Simulation summary

When the reaction Rh(acac)(cod)* → Rh(cyclo[CH2CH2CHCHCH2CHCHCH])(acac)* + H* on Rh(211) (acac: acetylacetonate, cod: 1,5-cyclooctadiene) is calculated with RPBE//rev-vdW-DF2, the barrier height from the adsorbed reactant to the transition state is 0.50 eV and the energy of the activated complex relative to the reactant in the gas phase is 0.34 eV. When the reaction AlCpCl* → Al(Cp)* + Cl* on Al/Cu-terminated θ-CuAl2(101) is calculated with optB88-vdW//rev-vdW-DF2 (remark: the same calculation in rev-vdW-DF2 missed its lab check), the barrier height from the adsorbed reactant to the transition state is 0.07 eV. We ran rev-vdW-DF2 on H elimination from adsorbed SiHCl3 to adsorbed SiCl3 on Si-terminated PtSi(011) (lattice axes b < a < c) carrying 6.3 Cl/nm² (slab area 1.58 × 10⁻¹⁴ cm² per cell) (remark: this method missed its lab check on clean surfaces' barriers; the surface itself rearranges) and found that its barrier height from the adsorbed reactant to the transition state is 1.42 eV and its energy of the activated complex relative to the reactant in the gas phase is 1.11 eV. When the reaction Al(CH3)2Cl* → Al(CH3)2* + Cl* on Al-terminated RuAl(100) precovered with 16.7 O per nm² (1.07 nm² cell) is calculated with rev-vdW-DF2 (remark: this method missed its lab check on clean surfaces' barriers; the surface itself rearranges; the layer rearranges into a lower form than its reference; it may split as it lands; the layer has a lower arrangement that the search missed; counts from the reactant's rearranged layer), the barrier height from the adsorbed reactant to the transition state is 0.24 eV. When CH3C(CH)OH(a) → CH3C(CH)O(a) + H(a) on the Ir(100) facet is calculated with rev-vdW-DF2 (remark: this method missed its lab check), the barrier height from the adsorbed reactant to the transition state is 0.44 eV. We ran r2SCAN+rVV10//rev-vdW-DF2 on the reaction SiI3CH2CHCH2* → SiI2CH2CHCH2* + I* on Co/Si-terminated CoSi2(110) (remark: the same calculation in rev-vdW-DF2 missed its lab check) and found that its barrier height from the adsorbed reactant to the transition state is 0.55 eV and its energy of the activated complex relative to the reactant in the gas phase is -1.46 eV. When the reaction MoH2Cp2* → MoH2(Cp)* + (Cp)* on Mo(110) precovered with 11.4 NH per nm² (slab area 1.75 × 10⁻¹⁴ cm² per cell) is calculated with r2SCAN+rVV10//rev-vdW-DF2 (remark: the same calculation in rev-vdW-DF2 missed its lab check on clean surfaces' barriers; it may split as it lands), the barrier height from the adsorbed reactant to the transition state is 1.86 eV. We ran RPBE//rev-vdW-DF2 on the reaction Al(CH3)* → Al* + CH3* on Al-terminated Al3Ta(110) precovered with 17.2 Al per nm² (slab area 1.4 × 10⁻¹⁴ cm² per cell) (remark: the saddle has no imaginary mode on a rigid slab) and found that its barrier height from the adsorbed reactant to the transition state is 1.00 eV and its ΔE_a,app (covered − clean), with gas-phase reference states is 0.17 eV. When the reaction TiI4* → TiI3* + I* on Al-terminated Al3Ti(110) precovered with 17.1 Al per nm² (1.4 nm² cell) is calculated with rev-vdW-DF2 (remark: this method missed its lab check on clean surfaces' barriers; an adsorbed state may be short-lived; it may split as it lands; the saddle has no imaginary mode on a rigid slab), the barrier height from the adsorbed reactant to the transition state is 0.02 eV. We ran rev-vdW-DF2 on the reaction Ru(CH2CHCHCH2)(PhEt)* → Ru(PhEt)* + CH2CHCHCH2* on Ru(10-15) precovered with 5.9 O per nm² (1.69 nm² cell, PhEt: ethylbenzene) (remark: this method missed its lab check on clean surfaces' barriers; the layer rearranges into a higher form than its reference, and a lower one may exist; the search may have missed a lower arrangement of the layer) and found that its barrier height from the adsorbed reactant to the transition state is 0.05 eV and its energy of the activated complex relative to the reactant in the gas phase is -2.90 eV. We ran RPBE//rev-vdW-DF2 on the reaction Ni(CH2CHCH2)(Cp)* → Ni(Cp)* + CH2CHCH2* on Ni-terminated δ-Ni2Si(100) (axes b < a < c) precovered with 4.8 I per nm² (1.05 nm² cell) (remark: a lower path may have been missed; DFT didn't follow the whole path; the reactant is unbound in this method, so this means little) and found that its barrier height from the adsorbed reactant to the transition state is 1.51 eV. We ran r2SCAN+rVV10//rev-vdW-DF2 on the fragmentation of adsorbed Ni(C2H5)Cl into NiCl and C2H5 adspecies on Al-terminated NiAl(100) (remark: the same calculation in rev-vdW-DF2 missed its lab check) and found that its barrier height from the adsorbed reactant to the transition state is 0.59 eV.